| formula | space group | case | theory | remark | result |
|---|---|---|---|---|---|
| TaC | - | (110) film, about 8 Å thick | r²SCAN | doubtful | density of states within about 0.2 eV of the Fermi level 0.383 states/eV per atom |
| Cu$_{2}$WS$_{2}$Se$_{2}$ | Cmm2 | sheet, 1 monolayer | PBE+D3(BJ) | doubtful | electron affinity 4.1 eV |
| CdZn$_{2}$Se$_{3}$ (cadmium zinc selenide) | Imm2 | (010) facet, 6.2 Å slab | PBE | - | electron affinity 4.1 eV |
| Cd$_{3}$S$_{2}$Se | Cm | Te substitutional on Se (TeSe) (site 1 of 2), substituted fraction x = 1/6 | PBEsol0 | - | calculated widest gap near the Fermi level 2.517 eV; calculated gap between filled and empty levels 2.517 eV |
| Y5Si3 | P63/mcm | In substituting for Si, 1 in 12 | PBEsol | - | density of states within about 0.4 eV of the Fermi level 0.706 states/eV per atom |
| CaPd3O4 | Pm-3n | neutral O vacancy, 32-atom cell | r²SCAN | - | density of states within about 0.4 eV of the Fermi level 0.246 states/eV per atom |
| Pb$_{3}$GeSi$_{3}$C$_{5}$ | P3m1 | neutral Si vacancy (VSi) (site 3 of 3), 36 atoms/cell | PBE | doubtful | net spin moment of the cell 0.180 μB; largest spin moment on one atom 0.015 μB |
| In$_{2}$CS | P3m1 | Sn substitutional on In (SnIn) (4-fold site), +1% biaxial strain in the (0001) plane (indexed on the ordered cell), 25% Sn doping | HSE06 | doubtful: the moment doesn't fit the electron count, so bands are partly filled on this k-mesh | calculated gap between filled and empty levels 0.000 eV; net spin moment of the cell 0.613 μB; largest spin moment on one atom 0.147 μB |
| CoNiAl2 | - | (110) film, about 8 Å thick | PBEsol | - | lattice constant a 3.998 Å; lattice constant b 5.755 Å; mean distance to the nearest neighbour 2.417 Å; height between the outermost atoms 6.204 Å |
| Pb$_{2}$SnCd$_{2}$S$_{5}$ (lead tin cadmium sulfide) | R3m | - | PBEsol | - | formation energy -0.5 eV/atom |
| Ru$_{2}$ZnSi (ruthenium zinc silicide) | P4/mmm | (110) facet, 8.2 Å slab | WC | doubtful: it includes the strain energy of another functional's geometry | surface energy 2.2 J/m2 |
| YScSi$_{2}$O$_{7}$ | C2 | - | PBE | - | lattice constant a 6.748 Å; lattice constant b 8.768 Å; lattice constant c 4.731 Å |